Simulation summary

TiW (space group Cmmm, no. 65), +3.6% uniaxial deformation along [001]
functional: LDA
lowest ω_opt(Γ) (< 0 if imaginary): 151.1 cm-1

PbZnSe2 (space group P-6m2, no. 187)
functional: rev-vdW-DF2
atomic volume: 31.2 Å3/atom

In2PAs (space group Pmm2, no. 25)
functional: HSE06
calculated minimum vertical band gap: 0.944 eV

GeSnO4 (space group Cmmm, no. 65), -3% uniaxial deformation along [010]
functional: SevenNet-l3i5 (machine-learned potential)
lowest ω_opt(Γ) (< 0 if imaginary): 114.3 cm-1